{"compound": "BiSb", "space_group": "R3m", "method": "r2SCAN", "volume [Å³/atom]": 34.1}